DFT results

## amorphous mixed oxide of indium, gallium and zinc in the atomic proportions 4:1:1, In atom (bonded to 6 O; 2.57 Å from the defect) at interstitial H (charge +1; as a hydroxyl; nearest metals Ga at 2.4 Å, In at 2.6 Å, In at 2.6 Å, In at 2.9 Å and Ga at 3.2 Å)
LAK on r²SCAN geometries results
remark: such values missed their lab check, which had only other elements; a learned potential made the glass
quadrupole coupling constant C_Q of ¹¹⁵In: 214 MHz

## amorphous In-Zn oxide (In:Zn = 1:2), In atom (bonded to 6 O; 3.65 Å from the defect) at interstitial H (charge -1; as H on metal; nearest metals In at 1.9 Å, In at 1.9 Å, In at 3.1 Å, Zn at 3.1 Å and Zn at 3.2 Å)
LAK on r²SCAN geometries results
remark: such values missed their lab check, which had only other elements; a learned potential made the glass; usually not the lowest form at this charge; the sign means little, as η is near 1
quadrupole coupling constant C_Q of ¹¹⁵In: 104 MHz